Calculated properties

We ran WC on Cd5Mg3Si4 (P-43m, no. 215) (remark: doubtful: it includes the strain energy of another functional's geometry) and found that its mixing enthalpy with respect to Fm-3m Mg2Si and Fm-3m Cd2Si is -26.13 meV atom⁻¹.

We ran MS-PBEl on Mg7CdSi4 (P-43m) and found that its mixing enthalpy with respect to Fm-3m Mg2Si and Fm-3m Cd2Si is -5.556 meV atom⁻¹.

When MgCd7Si4 (P-43m) is calculated with HSE06 (remark: doubtful: it includes the strain energy of another functional's geometry), the mixing enthalpy with respect to Fm-3m Mg2Si and Fm-3m Cd2Si is -5.673 meV atom⁻¹.